Simulation summary

At the ωB97X-D3(BJ) level, gaseous Pt(MeCp)F3 shows a total dipole moment of 10.79 D.
At the rev-vdW-DF2 level, gaseous Ti2(C7H12N3)4(NtBu)2 (C7H12N3 has SMILES C1CN=C2[N-]CCCN2C1) (from the crystal with space group Pbca, 4 formula units per primitive cell) shows a permanent dipole moment of 0.00 D, a mean Ti–N bond distance of 2.134 Å, a mean Ti–C bond distance of 2.618 Å and a mean d(Ti···Ti), bridged of 3.457 Å.
According to ωB97X-D3(BJ), gaseous MoO2(CH3S)Cl has a total dipole moment of 3.20 D.
According to ωB97X-D3(BJ), gaseous Al(GeH2Cl)Cl2 has a total dipole moment of 3.34 D.